First-principles data

Ca4Sb2S [I-42d], neutral H interstitial, 28-atom cell, from the pure elements by GAM => formation energy 0.24 eV
RuRh₅Pd₂ [I4/mmm, no. 139], neutral V_Ru, 32-atom supercell, referenced to the pure elements by HSE06 (remark: doubtful: it includes the strain energy of another functional's geometry) => formation energy 1.76 eV
K₂S₂O₅ [P2₁/m, no. 11], neutral V_S (next to 2 O), 36-atom supercell, referenced to the pure elements by PBEsol => formation energy 3.16 eV
PdNi7Ge2Si6 [Pm], neutral Ge interstitial, 32-atom cell, from the pure elements by HSE06 (remark: doubtful: it includes the strain energy of another functional's geometry) => formation energy 3.55 eV
NbMoS₂Se₂ [P6̄m2, no. 187], neutral V_Se, 24-atom supercell, referenced to the pure elements by r²SCAN+D3(BJ) => formation energy 3.21 eV
La3TiPd12 [P4/mmm], neutral Pd vacancy (site 5 of 5), 32-atom cell, from the pure elements by r²SCAN => formation energy 1.64 eV
Au₂Cu [P6̄2m, no. 189], neutral V_Cu (site 2 of 2), 27-atom host supercell, Au-rich regime by r²SCAN => formation energy 0.34 eV
InAl₇N₈ [Pm, no. 6], neutral V_N (site 3 of 8), 32-atom supercell, referenced to the pure elements by LDA (remark: doubtful: it includes the strain energy of another functional's geometry) => formation energy 4.70 eV
tellurium tetrabromide [P1̄, no. 2], neutral Teᵢ, 30-atom host supercell, Br-rich regime by rVV10 => formation energy 4.29 eV
Pb₃Sn₂SeTe₄ [Cm, no. 8], neutral Se_Sn (site 2 of 2), 30-atom supercell, referenced to the pure elements by r²SCAN => formation energy 1.45 eV
In₂Sn₃S₇ [P2₁/m, no. 11], neutral V_Sn (site 1 of 3), 48-atom supercell, referenced to the pure elements by optPBE-vdW (remark: doubtful: it includes the strain energy of another functional's geometry) => formation energy 1.80 eV
FeCo₂PtNi₄ [P4mm, no. 99], neutral Pt_Co, 32-atom supercell, referenced to the pure elements by PET-OMat-S (machine-learned potential) => formation energy -0.12 eV
Ti₄MoAl₃ [Cm, no. 8], neutral Ti_Al (next to 3 Al, 2 Mo and 7 Ti), 32-atom supercell, referenced to the pure elements by vdW-DF2 (remark: doubtful: it includes the strain energy of another functional's geometry) => formation energy 0.79 eV
CaY2Cu6 [P6/mmm], neutral Y vacancy, 27-atom cell, from the pure elements by PBEsol => formation energy 3.18 eV
In₅Al₂As₄Sb₃ [Cm, no. 8], neutral V_Sb (next to 1 Al and 3 In), 28-atom supercell, referenced to the pure elements by HSE06 (remark: doubtful: it includes the strain energy of another functional's geometry) => formation energy 2.81 eV
InGa₃P₃As [Amm2, no. 38], neutral Hᵢ, 32-atom supercell, referenced to the pure elements by PBEsol => formation energy 1.64 eV
CuMnGaS₃ [P1, no. 1], neutral Cu_S (next to 2 Cu, 1 Ga and 1 Mn), 36-atom supercell, referenced to the pure elements by PET-OMat-S+D3(BJ) (machine-learned potential) => formation energy 3.77 eV
ScAl4N5 [Cm], neutral Sc-on-Al antisite (site 3 of 4), 50-atom cell, from the pure elements by r²SCAN => formation energy -0.05 eV
InAlAsSb [P3m1, no. 156], neutral In_As (next to 1 Al and 3 In), 32-atom supercell, referenced to the pure elements by HSE06 (remark: doubtful: it includes the strain energy of another functional's geometry) => formation energy 2.69 eV
Cs₂NaNbOF₅ [I4mm, no. 107], neutral Naᵢ, 30-atom supercell, referenced to the pure elements by PET-MAD-S 1.6 (machine-learned potential) => formation energy 1.65 eV
CoPt₂Ni₂ [R3m, no. 160], neutral Oᵢ, 35-atom supercell, referenced to the pure elements by PBEsol => formation energy 3.67 eV
hafnium triselenide, neutral V_Se (4-fold site) in a sheet, 32-atom host supercell, Hf-rich regime by TM (remark: doubtful: it includes the strain energy of another functional's geometry) => formation energy 1.78 eV
VMoF6 [R-3], neutral V vacancy, 32-atom cell, from the pure elements by r²SCAN+rVV10 => formation energy 5.42 eV
Zr₂Cu₂Ga₃ [P2₁/m, no. 11], neutral Zrᵢ, 28-atom supercell, referenced to the pure elements by PBEsol => formation energy 2.79 eV